When *CH3CH(CH3)OH → *CH3CH(CH2)OH + *H on CO*-precovered Ru(0001), 9.8 CO* nm⁻² (surface cell area 1.02 nm²) is calculated with harmonic transition-state theory on rev-vdW-DF2 (remark: this method missed its lab check on clean surfaces' barriers; may be too fast, as any rise to the separated fragments isn't counted), the decadic logarithm of the forward rate coefficient in s⁻¹ at 200 °C is 2.9, the decadic logarithm of the forward rate coefficient in s⁻¹ at 300 °C is 4.5 and the decadic logarithm of the forward rate coefficient in s⁻¹ at 400 °C is 5.7.